First-principles data

Crystal, Space group, Case, Functional, Substitutional energy [eV]
KPt₂S₃, "R3̄m, No. 166", "substitutional phosphorus on the sulfur site, 1-in-12 replacement", PET-OMat-S+D3(BJ) (machine-learned potential), 1.08
Sb₂SSeTe, "R3m, No. 160", "substitutional bromine on the sulfur site, -1.5% (0001) epitaxial strain, dopant fraction 1/7", DFT (LDA), 0.33